{"formula": "InGaZnO4 in a low-density amorphous state at 5.53 g/cm³", "case": "Ga atom (bonded to 4 O at 1.83 to 1.86 Å) (the lower in coupling of 2 such), defect-free, quenched sample 4", "xc": "r2SCAN with semicore states", "remark": "such values missed their lab check; a learned potential made the glass", "C_Q (e²qQ/h) of ⁷¹Ga [MHz]": -13.6}